Simulation summary

formula & symmetry & method & result \\
\hline
GaTaO4 & Pnc2 & r²SCAN & volume per atom 11 Å3/atom \\
monoclinic Ti15WSi16 & Cm & r²SCAN & calculated energy gap 0.0 eV \\